Calculated properties

crystal & space group & functional & remark & result \\
\hline
Ca$_{2}$Li$_{2}$HfSe$_{5}$ & C2/m & PBEsol & - & hole effective mass m$_{h}$* harmonically averaged over directions 0.390 mₑ; Hill-averaged shear modulus G$_{H}$ 26.83 GPa; Young's modulus (Voigt–Reuss–Hill average) 68.04 GPa; highest zone-center phonon frequency of the computed cell 426.8 cm⁻¹; ν$_{H}$ 0.268; isotropic aggregate V$_{P}$ 4.094 km/s \\
CuCNTe & R3m & r2SCAN & - & hole effective mass m$_{h}$* harmonically averaged over directions 0.348 mₑ; Hill-averaged shear modulus G$_{H}$ 14.17 GPa; Young's modulus (Voigt–Reuss–Hill average) 38.01 GPa; single-crystal elastic constant C11 50.37 GPa; single-crystal elastic constant C12 25.41 GPa \\
Sr$_{2}$HfZrO$_{6}$ & Cm & r2SCAN+D3(BJ)-ATM & doubtful & hole effective mass m$_{h}$* harmonically averaged over directions 3.005 mₑ \\
zinc tin trioxide & R32 & r2SCAN & - & hole effective mass m$_{h}$* harmonically averaged over directions 1.660 mₑ \\
cubic perovskite cesium magnesium trichloride & - & PBEsol & doubtful & hole effective mass m$_{h}$* harmonically averaged over directions 1.225 mₑ \\
HfSnSSe$_{3}$ & P3m1 & r2SCAN+D3(BJ) & - & hole effective mass m$_{h}$* harmonically averaged over directions 0.297 mₑ \\
Y$_{3}$Sc$_{2}$InN$_{6}$ & P3m1 & AM05 & - & hole effective mass m$_{h}$* harmonically averaged over directions 0.424 mₑ \\
ScSn2NbO6 & Amm2 & PBEsol & - & hole effective mass m$_{h}$* harmonically averaged over directions 0.541 mₑ; Hill-averaged shear modulus G$_{H}$ 38.67 GPa; Young's modulus (Voigt–Reuss–Hill average) 102.8 GPa; ν$_{H}$ 0.330; isotropic aggregate V$_{P}$ 5.165 km/s \\
Cd$_{2}$Mg$_{4}$S$_{5}$Se & R3m & PBEsol & - & hole effective mass m$_{h}$* harmonically averaged over directions 0.593 mₑ; Hill-averaged shear modulus G$_{H}$ 17.21 GPa; Young's modulus (Voigt–Reuss–Hill average) 46.89 GPa; single-crystal elastic constant C11 82.79 GPa; single-crystal elastic constant C12 48.90 GPa \\
Pb2Sn2TeS2Se & Cm & GLLB-SC & doubtful & hole effective mass m$_{h}$* harmonically averaged over directions 0.132 mₑ \\
Al$_{6}$As$_{5}$Sb & C222 & mBJ & - & hole effective mass m$_{h}$* harmonically averaged over directions 0.295 mₑ \\
Be$_{3}$Zn$_{2}$Se$_{5}$ & R3m & r2SCAN+rVV10 & - & hole effective mass m$_{h}$* harmonically averaged over directions 0.429 mₑ \\
Cs$_{2}$Li$_{4}$Br$_{5}$Cl & I$\bar{4}$2m & HISS+SOC & - & hole effective mass m$_{h}$* harmonically averaged over directions 1.304 mₑ; Hill-averaged shear modulus G$_{H}$ 9.29 GPa; Young's modulus (Voigt–Reuss–Hill average) 24.02 GPa; highest zone-center phonon frequency of the computed cell 377.4 cm⁻¹; alloy formation enthalpy from the P$\bar{4}$m2 parent compounds CsLi$_{2}$Br$_{3}$ and CsLi$_{2}$Cl$_{3}$ -4.219 meV/atom; ν$_{H}$ 0.293 \\
Ca$_{4}$AsS$_{2}$Cl & I4/mmm & mTASK & - & hole effective mass m$_{h}$* harmonically averaged over directions 0.668 mₑ \\
AlPTeSe3 & P1 & r2SCAN & doubtful & hole effective mass m$_{h}$* harmonically averaged over directions 0.783 mₑ \\
Al$_{2}$InGa$_{2}$As$_{5}$ & Cm & mBJ & - & hole effective mass m$_{h}$* harmonically averaged over directions 0.263 mₑ \\
Ba8P4SO & C2/m & r2SCAN+D3(BJ)-ATM & doubtful & hole effective mass m$_{h}$* harmonically averaged over directions 0.812 mₑ \\
SrHN & I4mm & PBEsol+D3(BJ) & - & hole effective mass m$_{h}$* harmonically averaged over directions 0.824 mₑ \\
Cu$_{2}$InAlSe$_{2}$S$_{2}$ & P1 & HISS & - & hole effective mass m$_{h}$* harmonically averaged over directions 0.516 mₑ; Hill-averaged shear modulus G$_{H}$ 30.48 GPa; Young's modulus (Voigt–Reuss–Hill average) 79.96 GPa; highest zone-center phonon frequency of the computed cell 435.6 cm⁻¹; alloy formation enthalpy from the I$\bar{4}$ parent compounds Cu$_{2}$InAlS$_{4}$ and Cu$_{2}$InAlSe$_{4}$ 4.663 meV/atom; ν$_{H}$ 0.312 \\
Rb$_{2}$MnSnS$_{4}$ & I$\bar{4}$2m & PBEsol & - & hole effective mass m$_{h}$* harmonically averaged over directions 1.514 mₑ; Hill-averaged shear modulus G$_{H}$ 14.03 GPa; Young's modulus (Voigt–Reuss–Hill average) 35.52 GPa; highest zone-center phonon frequency of the computed cell 350.1 cm⁻¹; largest single-site spin moment (m$_{max}$) 4.188 μB; ν$_{H}$ 0.266 \\
CuAgCdSiS2Te2 & C2 & PBEsol & doubtful: the gap is so narrow that the bands may be inverted & hole effective mass m$_{h}$* harmonically averaged over directions 0.478 mₑ \\
Cd$_{3}$Zn$_{2}$Te$_{5}$ & Imm2 & r2SCAN & - & hole effective mass m$_{h}$* harmonically averaged over directions 0.248 mₑ \\
InGa4As5 & R3m & AK13 & - & hole effective mass m$_{h}$* harmonically averaged over directions 0.200 mₑ \\
AgBaIrH$_{6}$ & F$\bar{4}$3m & PBEsol+D3(BJ)-ATM & - & hole effective mass m$_{h}$* harmonically averaged over directions 0.954 mₑ; single-crystal elastic constant C11 83.41 GPa; single-crystal elastic constant C12 39.69 GPa; single-crystal elastic constant C44 -32.37 GPa \\